First-principles data

Q: What does HSE06 give for V_Si near the interface of SiO2 on strain-relaxed Si0.75Ge0.25(001) (d = 7.9 Å from interface 1 into Si0.75Ge0.25, Ge_1Si_3 coordination, Fermi level at the Si0.75Ge0.25 valence-band maximum, Si reference) (remark: one site in one model; not checked against measurements)?
A: The formation energy (q = +2) is 4.27 eV, the formation energy (q = +1) is 3.97 eV, the formation energy (q = 0) is 3.93 eV and the formation energy (q = -2) is 5.07 eV.

Q: What does harmonic transition-state theory on RPBE//rev-vdW-DF2 give for the carbon-depositing step CNH2* → NH2* + C* on mixed silicon/titanium-terminated Ti5Si3(0001) (remark: the program warned about an electronic state; an adsorbed atom has sunk below the surface; a lower path, on which other bonds change too, may exist)?
A: The log10 of the reverse rate constant in s⁻¹ at 300 °C, per site at unit coverages is -22.1.

Q: What does r2SCAN give for an O atom (bonded to 3 Ga and 1 Zn at 1.86 to 2.29 Å) in non-crystalline In–Ga–Zn oxide with [In]:[Ga]:[Zn] = 1:3:6 (defect-free, melt-quenched sample 5) (remark: such values missed their lab check; a learned potential made the glass)?
A: The ¹⁷O quadrupole coupling C_Q (eQV_zz/h) is 2.78 MHz and the electric field gradient asymmetry parameter is 0.42.

Task: estimate the HSE06 on r²SCAN+rVV10 geometries result for wurtzite ZnO with gallium substituted on 4.17% of cation sites and a compensating cation-vacancy concentration of 2.08% of cation sites (zero stress, single Zn45Ga2O48 SQS, homogeneous polarization switching via the nonpolar h-BN-like phase).
Answer: calculated band gap (at the transition state) 2.63 eV

Task: estimate the LAK on r²SCAN geometries result for an O atom (bonded to 4 In; 3.19 Å from the defect) at an O vacancy with one H 3.1 Å away (charge -1; as H on metal; the missing O was bonded to 3 In; the metals nearest to the vacant site are In at 1.5 Å, In at 2.1 Å, In at 2.4 Å, Zn at 2.4 Å and In at 3.6 Å) in amorphous oxide of In and Zn in the atomic ratio 2:1 (remark: such values missed their lab check; a learned potential made the glass; it may ionize in a larger cell; metals trap two of the electrons, and in HSE06 such forms are almost never as stable as charge +1; includes a lasting rearrangement of the glass).
Answer: ¹⁷O quadrupole coupling C_Q (eQV_zz/h) -1.57 MHz

Q: What does r2SCAN give for V_O + S near the interface of a-HfO2 on a-In2O3 (2.0 Å into the a-HfO2 from interface 1) (remark: one site in one model; a lower state of another sort isn't counted; a lower structure may be missing; includes a wider rearrangement of the stack; not checked against measurements)?
A: The reaction energy of passivation against elemental orthorhombic S8 (negative if exothermic), EF at gap center of a-In2O3 is -2.07 eV and the passivation reaction energy using H2S as the source and giving off H2 (negative for exothermic), with EF at mid-gap of amorphous In2O3 is -1.79 eV.

Q: What does RPBE//rev-vdW-DF2 give for the reaction SiH3N(CH3)2* → SiH2N(CH3)2* + H* on Si-terminated CoSi2(111) precovered with 2.7 Me-amd per nm² (1.49 nm² cell, Me-amd: N,N'-dimethylacetamidinate) (remark: an adsorbed state may be short-lived; the layer has a lower arrangement that the search missed; the reactant is unbound in this method, so this means little)?
A: The activation energy from the adsorbed reactant is 1.32 eV.

Task: estimate the r2SCAN result for a Zn atom (bonded to 5 O; to 4 O without the defect; 3.65 Å from the defect) at interstitial H (charge -1; as a hydroxyl; nearest metals Ga at 2.3 Å, Zn at 2.4 Å, Zn at 2.7 Å, In at 2.8 Å and Ga at 2.8 Å) in non-crystalline In–Ga–Zn oxide with [In]:[Ga]:[Zn] = 1:3:2 (remark: not checked against measurements; a learned potential made the glass; metals trap two of the electrons, and in HSE06 such forms are almost never as stable as charge +1; includes a lasting rearrangement of the glass; without the cell's charged background, about 0.2 eV higher per unit of positive charge; with the core hole its sign may differ).
Answer: initial-state Zn 1s core-level shift (CLS) from the mean Zn binding energy in the defect-free film -0.09 eV and ΔEB(Zn 1s, initial state) with respect to the same site in the defect-free cell 0.29 eV

Task: estimate the r2SCAN result for cleavage through a sheet of Ni on Mo sites in the (001) plane of MoSi2 (space group I4/mmm) (C11b structure, 2.44 Ni per nm² or 1 per 4 primitive cells of the plane, neutral cell, cut between atomic planes 1.33 Å apart, with Si outermost on both sides).
Answer: energy per unit area to pull the two half-crystals rigidly apart by 0.25 Å 0.372 J/m^2, energy per unit area to pull the two half-crystals rigidly apart by 0.45 Å 0.956 J/m^2, energy per unit area to pull the two half-crystals rigidly apart by 0.54 Å 1.243 J/m^2, energy per unit area to pull the two half-crystals rigidly apart by 0.65 Å 1.592 J/m^2, energy per unit area to pull the two half-crystals rigidly apart by 0.9 Å 2.326 J/m^2 and energy per unit area to pull the two half-crystals rigidly apart by 1.4 Å 3.366 J/m^2

Task: estimate the r²SCAN+rVV10//rev-vdW-DF2 result for the reaction Ni(Me-amd)2* → Ni(CH3NC(CH3)NCH2)(Me-amd)* + H* on Al/Ni-terminated NiAl(110) precovered with 11.0 H per nm² (1.64 nm² cell, Me-amd: N,N'-dimethylacetamidinate) (remark: the same calculation in rev-vdW-DF2 missed its lab check on clean surfaces' barriers).
Answer: activation energy from the adsorbed reactant 2.01 eV and energy of the activated complex relative to the reactant in the gas phase -1.40 eV

Task: estimate the optB88-vdW//rev-vdW-DF2 result for NiCp(NO) adsorbed on Si-terminated NiSi2(111) precovered with 15.6 Si per nm² (1.15 nm² of surface per periodic cell) (remark: the same calculation in rev-vdW-DF2 missed its lab check on clean surfaces; the surface itself rearranges).
Answer: adsorption energy ΔE_ads (exothermic negative) -1.77 eV and ΔE_ads relative to the clean surface (positive = weaker adsorption) -0.06 eV

Q: What does ωB97M-V/C-PCM//B3LYP-D4 give for bond-breaking attack by aqueous HF, with H3O⁺ present, on the Ge–O bond of the Ge-silicate model cluster GeF3–OSi(OH)3 (reactants plus 3 explicit H2O, preformed etchant complex conc. 1 M, associative mechanism) (remark: this method missed its lab check; the change with temperature is unreliable)?
A: The log10(k_Eyring/s⁻¹) per bond at 80 °C with 1 mol/L pre-associated etchant is 6.5.

Q: What does r2SCAN give for an extra Ge atom in amorphous Ru50Ti50 (relaxed from the largest voids, mean over sites) (remark: a learned potential made the glass)?
A: The atoms-in-molecules (AIM) charge on Ge in its relaxed site is -0.61 e, the Ge Bader volume at the local minimum is 16.4 Å³, the magnetic moment on Ge at its relaxed site is 0 μ_B and the first-neighbour distance of the Ge atom at its local energy minimum is 2.45 Å.

Task: estimate the HSE06 on r²SCAN geometries result for a Ga atom (bonded to 4 O; 3.65 Å from the defect) at an O vacancy (charge +2; the missing O was bonded to 2 Ga and 2 Zn; nearest metals Ga at 2.2 Å, Zn at 2.4 Å, Zn at 2.5 Å, Ga at 2.6 Å and Ga at 3.2 Å) in amorphous oxide of Ga and Zn in the atomic ratio 1:1 (remark: such values missed their lab check; a learned potential made the glass).
Answer: ⁷¹Ga quadrupolar coupling constant C_Q -13.2 MHz

Task: estimate the HSE06 result for Ti on Ga's site next to interstitial O in beta-Ga2O3 (space group C2/m) (charge 0, spin 1/2, on the Ga site with 6 O at a mean 2.00 Å, about C1 symmetry, nucleus: O with 3 Ga at 1.81 to 1.96 Å, 4.35 Å from the atom with the most spin) (remark: this charge is never the stable one).
Answer: Fermi contact hyperfine coupling a_iso of ¹⁷O -16.6 MHz, electron–nuclear dipolar coupling constant T for ¹⁷O (A∥ = A_iso + 2T) -4.94 MHz, ¹⁷O NQCC 6.47 MHz, asymmetry parameter η 0.16, net spin within the atom's Voronoi cell 0.027 electrons and Ns↑ − Ns↓ in the atom's PAW sphere 0.002 electrons

Task: estimate the RPBE result for an ordered alloy with B substituting for 1 of 8 Al atoms in AlN (space group P63mc, No. 186) (wurtzite phase, neutral Al7BN8 cell with P3m1 symmetry, sheared on the (10-10) plane in the [-12-10] direction, all other stresses relaxed to zero) (remark: not checked against measurements; the structure may change to another form before the highest stress; earlier instabilities weren't tested; the guest probably rearranges at a first, lower peak).
Answer: ideal shear strength (a later, higher peak of the true stress) 14.7 GPa

Task: estimate the r²SCAN-D4/SMD//B3LYP-D4 result for the oxidation of the Ga–As bond in the GaAs cluster model Ga(OH)2(H2O)-AsH2 by H2O2 in aqueous solution (1 further explicit water, etchant at 1 mol/L, a third alternative to the lowest path found, one-step oxidation) (remark: this method missed its lab check; a closed shell was kept, though an open one is lower; the metal has fewer neighbors than in many solids, so may react far more easily than its film; the metal may hold too few waters; ωB97M-V's barriers on metals are below measured ones).
Answer: overall free-energy barrier ΔG‡ (25 °C, largest climb from the reactants or any earlier minimum) 65.6 kJ mol⁻¹

Task: estimate the PBEsol at r²SCAN's lattice result for a magnesium–phosphorus defect pair (Mg_Si–P_C) in 4H-SiC (4H polytype, charge +1, nearly C3v symmetry, local vibrational mode: the 3rd highest of 3, mostly of atoms other than the defect's Mg, 2-fold degenerate, in a phonon gap) (remark: its lab check passed, but had no case like this; the ground state's spin is unsure).
Answer: harmonic mode frequency ω (96-site supercell, Brillouin zone sampled at one point) 646 cm⁻¹

Q: What does binary-encounter-Bethe (BEB) theory on G0W0 levels//ωB97X-D3(BJ) give for gaseous SiF3Cl (name: chlorotrifluorosilane) (remark: not checked against measurements)?
A: The electron-impact total ionization cross section (TICS) at 200 eV is 7.30 Å², the electron-impact total ionization cross section (TICS) at 500 eV is 4.64 Å² and the electron-impact total ionization cross section (TICS) at 1000 eV is 2.91 Å².

Task: estimate the r2SCAN result for an In atom (bonded to 6 O; to 5 O without the defect; 2.73 Å from the defect) at interstitial H (charge +1; as a hydroxyl; nearest metals Ga at 2.6 Å, In at 2.7 Å, In at 2.7 Å, Ga at 3.0 Å and Zn at 3.4 Å) in amorphous form of InGaZnO4 (remark: not checked against measurements; a learned potential made the glass; includes a lasting rearrangement of the glass; without the cell's charged background, about 0.2 eV higher per unit of positive charge; with the core hole its sign may differ).
Answer: initial-state In 1s core-level shift (CLS) from the mean In binding energy in the defect-free film 0.26 eV and ΔEB(In 1s, initial state) with respect to the same site in the defect-free cell 0.09 eV

Task: estimate the r²SCAN+rVV10 result for the reaction O-H* + O-POCl2* → (O)2POCl* + HCl (later ligand exchange; following O-H* + POCl3 → O-POCl2* + HCl; the grafted P is bonded to one O of the surface) on amorphous SiO2 surface bearing 4.1 OH groups per nm² (cell cross-section 1.45 nm² parallel to the surface) (remark: one patch of a glass that a learned potential made).
Answer: lower-bound estimate of the transition structure's imaginary frequency 73 cm⁻¹

Q: What does r²SCAN-D4/SMD//B3LYP-D4 give for HF/HCl-induced Si–O scission in Si(OH)F2-OSi(OH)3 (a cluster mimicking SiO2) in aqueous medium (reactants plus 3 explicit H2O, preformed etchant complex conc. 1 M, associative mechanism) (remark: this method missed its lab check)?
A: The overall free-energy barrier ΔG‡ (25 °C, largest climb from the reactants or any earlier minimum) is 32.6 kJ mol⁻¹ and the log10(k_Eyring/s⁻¹) per bond at 25 °C with 1 mol/L pre-associated etchant is 7.1.

Task: estimate the RPBE at r²SCAN's lattice result for C on As's site next to Ga on As's site in zinc-blende GaAs (space group F-43m) (charge +1, Cs symmetry) (remark: the structure may be metastable in r2SCAN; the ground state's spin is unsure).
Answer: average C–Ga bond length (4 bonds of the defect C, 64-site supercell, single k-point) 2.031 Å

Task: estimate the PBEsol on HSE06 geometries result for a scandium-on-hafnium substitution in ordered Hf0.5Zr0.5O2 (space group Pc, No. 7) (polar orthorhombic phase, Hf and Zr in alternate (001) planes, charge 0, spin 1/2, about C1 symmetry, nucleus: Zr with 7 O at 2.02 to 2.27 Å, 2.27 Å from the atom with the most spin) (remark: a lower, rearranged state exists; the isotropic part is numerically unsure by about 3 MHz; the isotropic part lacks core polarization).
Answer: isotropic hyperfine parameter a for zirconium-91 5.85 MHz

Q: What does ωB97M-V/C-PCM//B3LYP-D4 give for the aqueous cleavage of the Si-Si bond of SiH(OH)-Si on an edge of a ten-atom cage cut from silicon and capped with H, as on a (100) face (a cluster model of silicon) by water (helped by H3PO4) (3 further explicit waters, etchant at 1 mol/L, associative path) (remark: this method missed its lab check; in ωB97M-V/SMD it lies below a neighboring minimum, so is no barrier from that side)?
A: The ΔG_TS1 vs. isolated reactants (Si–O bond making plus 2 H transfers, T = 25 °C) is 96.2 kJ mol⁻¹.

Q: What does rev-vdW-DF2 give for gaseous Zn(C17H32N3)2 (C17H32N3 has SMILES CCN(CC)C(=NC1CCCCC1)[N-]C1CCCCC1) (from the crystal with space group P21/c, 4 formula units per primitive cell)?
A: The total dipole moment is 0.58 D and the average Zn–N bond length is 2.039 Å.

Task: estimate the rev-vdW-DF2 result for the reaction Hf(CH3)(Cp)* → Hf(Cp)* + CH3* on Hf/N-terminated HfN(100).
Answer: Hf-C separation at the saddle point for the dissociating bond 3.87 Å, transition-state imaginary-mode wavenumber with immobile slab atoms, sign dropped 41 cm⁻¹, net atomic Bader charges summed over the adsorbate in the transition state -0.34 e and zero-point vibrational energy correction to the forward reaction barrier 0.02 eV

Task: estimate the r²SCAN on HSE06 geometries result for a niobium–yttrium defect pair (Nb_Hf–Y_Hf) in monoclinic HfO2 (space group P21/c, No. 14) (defect charge -1, electron spin 1/2, point symmetry ~C1).
Answer: summed spin population Σρ(Hf) 0.06 electrons, summed spin population Σρ(Nb) 0.74 electrons, summed spin population Σρ(O) 0.20 electrons and summed spin population Σρ(Y) 0.00 electrons

Q: What does PBEsol ΔSCF on HSE06 geometries give for an N atom (bonded to 3 Si at 1.70 to 1.78 Å; 1.8 Å from the defect's centre; 3.7 Å into the amorphous Si3N4 from the interface at the N face (000-1) of Al0.25Ga0.75N) at a Si dangling bond (backed by three N) (charge 0; spin moment 1 μB; 5.1 Å into the amorphous Si3N4 from the interface at the N face (000-1) of Al0.25Ga0.75N) in a stack of Si3N4/Al0.25Ga0.75N (polar faces) (remark: atoms' shifts narrowly missed their lab check; one small model of the interface; the mean of any spin-split line)?
A: The N 1s chemical shift relative to the same atom in the absence of the defect is -0.06 eV.

Q: What does r²SCAN on HSE06 geometries give for Bi on Zn's site in wurtzite ZnO (space group P63mc) (charge +2, spin 1/2, about C3v symmetry, nucleus: Bi with 4 O at 2.10 to 2.11 Å, part of the defect, 2.1 Å from the atom with the most spin) (remark: the isotropic part lacks core polarization)?
A: The isotropic hyperfine constant a_iso of bismuth-209 is 17293 MHz and the anisotropic ²⁰⁹Bi hyperfine constant b (A∥ = a + 2b) is 8.15 MHz.

Q: What does HSE06 give for near-interfacial oxygen vacancy in the Si4O5N2/Si(001) system (0.8 Å into the amorphous Si4O5N2 from interface 1, total charge 0, reaction: among the atoms of Si-Si + HF, a step that breaks F-H and forms Si-F and Si-H) (remark: one path at one site in one model; an end point may not be fully relaxed; may include a change elsewhere in the stack; the products have a lower arrangement; not checked against measurements)?
A: The reaction energy (negative = exothermic) is -3.03 eV.

Task: estimate the HSE06 result for an N vacancy with added O near the Si3N4/Si(001) interface (0.3 Å into the a-Si3N4 from interface 1) (remark: one site in one model; one charge is only metastable; the defect moves or rebonds away from this site; includes a wider rearrangement of the stack; its depth differs with its charge; this method missed its lab check).
Answer: E(+1/0) − EV, with EV of Si 1.73 eV